DFT results

At the optB88-vdW//rev-vdW-DF2 level, cleavage of hydrogen from surface-bound CH₃CH₂CH₂CH₂, with CH₃CH₂CH₂CH and H both staying adsorbed, on CoSi₂(111) terminated by silicon (remark: not checked against measurements) shows a ΔE_r (each adsorbed species calculated separately) of 0.30 eV.
According to r2SCAN+rVV10//rev-vdW-DF2, the reaction Si(CH3)(N(C(CH3)(NCH3))(CH3))* → SiN(C(CH3)(NCH3))(CH3)* + CH3* on Ir(111) (remark: not checked against measurements) has a ΔE_r (each adsorbed species calculated separately) of 0.72 eV.
According to RPBE//rev-vdW-DF2, the reaction Al(C2H5)(Cp)* → Al(Cp)* + C2H5* on Al-terminated RuAl(100) (remark: this method puts whole depositions too far uphill) has a ΔE_r (each adsorbed species calculated separately) of -0.16 eV.
According to optB88-vdW//rev-vdW-DF2, the surface reaction B2(ads) → 2 B(ads) on Si-terminated PtSi(011) (lattice constants b < a < c) (remark: not checked against measurements) has a ΔE_r (each adsorbed species calculated separately) of 0.68 eV.
At the optB88-vdW//rev-vdW-DF2 level, the reaction SiCl2CH2CHCH2* → CH2CHCH2* + SiCl2* on Si-terminated MnP-type RhSi(011) (axes b < a < c) (remark: not checked against measurements) shows a ΔE_r (each adsorbed species calculated separately) of -0.18 eV.
At the r2SCAN+rVV10 level, the reaction HfCp(NMe2)3 → C11H22HfN3* + H* (by C-H scission; HfCp(NMe2)3 = (cyclopentadienyl)tris(dimethylamido)hafnium) at a full inhibitor layer of ethanethiol (bound by EtSH → C2H5S* + ½ H2; 6.3 per nm²), less one molecule per cell, on clean (0001) facet of Ru (1.57 nm² cell) (remark: not checked against measurements; other bonds change too; the inhibitors move aside, over an unknown barrier) shows a reaction energy before product desorption, relative to the separated reactants of 0.58 eV.
At the r2SCAN+rVV10//rev-vdW-DF2 level, the reaction Ti(cyclo[CCHCHCHCH])Cl3* → TiCl3* + cyclo[CCHCHCHCH]* on Al-terminated γ-TiAl(110) (remark: this method puts whole depositions too far uphill; the energy of spin polarization is rev-vdW-DF2's; the slab's lower magnetic state isn't used) shows a ΔE_r (each adsorbed species calculated separately) of 0.52 eV.
At the optB88-vdW//rev-vdW-DF2 level, the bond scission of adsorbed CH₃CCHC that gives CH₂CCHC* and H* on cobalt (0001) (remark: not checked against measurements) shows a ΔE_r (each adsorbed species calculated separately) of 0.03 eV.
According to r2SCAN+rVV10//rev-vdW-DF2, the elementary step SiBr₂* + * → SiBr* + Br* on tetragonal WSi₂(112) with Si termination (remark: not checked against measurements) has a ΔE_r (each adsorbed species calculated separately) of -0.34 eV.
According to r2SCAN+rVV10//rev-vdW-DF2, the reaction CC(C)O* → CCO* + C* on Mo(110) (remark: not checked against measurements) has a ΔE_r (each adsorbed species calculated separately) of -0.75 eV.
According to rev-vdW-DF2, the reaction Ir(acac)* + H* → Ir* + Hacac* on Si-terminated IrSi(011) (axes b < a < c) (Hacac: acetylacetone (enol), acac: acetylacetonate) (remark: this method puts whole depositions too far uphill) has a ΔE_r (each adsorbed species calculated separately) of 0.56 eV.
At the rev-vdW-DF2 level, the elementary step *CNH → *CN + *H on the Ni/Si-terminated (010) facet of NiSi in the cell setting with b < a < c (remark: not checked against measurements) shows a ΔE_r (each adsorbed species calculated separately) of -0.14 eV.